1. SiCl* dissociation to Cl* and Si* on the Ru(0001) surface: rev-vdW-DF2 (remark: this method missed its lab check) activation barrier from the adsorbed reactant 0.45 eV
2. breakup of surface-bound RhCl(PF₃)₂ into adsorbed RhCl(PF₃) and PF₃ fragments on the (111) face of rhodium already carrying 6.4 CH₃ per square nanometer, slab cell with a surface area of 1.57 nm²: r2SCAN+rVV10//rev-vdW-DF2 (remark: the same calculation in rev-vdW-DF2 missed its lab check on clean surfaces' barriers; the barrier may be too high, as the path starts above the reactants' lowest state; the slab's lower magnetic state isn't used) activation barrier from the adsorbed reactant 0.77 eV, energy of the transition state relative to the gas-phase reactant -2.32 eV, energy of the transition state less that on the clean surface, both relative to the gas 1.36 eV
3. MoOI₂* → MoOI* + I* on Mo(321): r2SCAN+rVV10//rev-vdW-DF2 (remark: the same calculation in rev-vdW-DF2 missed its lab check; a bond is so stretched that an adsorbate may be little more than its pieces) activation barrier from the adsorbed reactant 0.05 eV